| compound | symmetry | method | result |
|---|---|---|---|
| calcium rhodium arsenide (CaRh$_{4}$As$_{12}$) | #204 | DFT-r2SCAN | maximum arsenic nuclear quadrupole resonance (NQR) frequency 45.0 MHz |
| cesium rubidium lutetium chloride (Cs$_{2}$RbLuCl$_{6}$) | #225 | r²SCAN+rVV10 | maximum chlorine nuclear quadrupole resonance (NQR) frequency 2.57 MHz |
| CdRh2S4 | Fd-3m | DFT-r2SCAN | maximum sulfur nuclear quadrupole resonance (NQR) frequency 0.227 MHz |
| cesium strontium lead chloride (Cs$_{2}$SrPbCl$_{6}$) | #225 | r²SCAN+rVV10 | maximum chlorine nuclear quadrupole resonance (NQR) frequency 4.10 MHz |